Computed values

With r2SCAN molecular dynamics, we obtain for the recoil ejection of AlBr from the surface of initially clean Al(110) with 4.4 Br atoms added per nm² (AlBr group with 7 Al–Al bonds to the solid and its Al at 2.31 Å below the outermost atom, launched as a whole with 3.15 eV along the outward normal, 0.90 nm² surface cell, T = 0 K, single trajectory) a normal kinetic energy of AlBr at 23.21 fs of 2.79 eV, a normal kinetic energy of AlBr at 46.58 fs of 2.18 eV, a normal kinetic energy of AlBr at 73.85 fs of 1.56 eV, a normal kinetic energy of AlBr at 105.02 fs of 1.07 eV, a normal kinetic energy of AlBr at 147.87 fs of 0.63 eV and a normal kinetic energy of AlBr at 202.41 fs of 0.32 eV.